Computed values

crystal	functional	energy referenced to the starting point [eV]
Si: silicon with 1 O and 1 H added, and 1 Si removed, in charge state −1, structure 4f18a9	r2SCAN meta-GGA	-1.47